First-principles data

formula, theory, remark, lg(k_des/s⁻¹) at T = 200 °C, lg(k_des/s⁻¹) at T = 300 °C, lg(k_des/s⁻¹) at T = 400 °C
"SiI4(ads) on Si-terminated MoSi2(112), tetragonal phase", detailed balance with unit sticking on rev-vdW-DF2, "this method missed its lab check on binding energies; an adsorbate has partly split; some starts fell apart, so it may be short-lived", -5.3, -1.6, 1.0
N2 adsorbed on Mo(321), detailed balance with unit sticking on RPBE//rev-vdW-DF2, the same calculation in rev-vdW-DF2 missed its lab check on binding energies, 6.5, 8.2, 9.5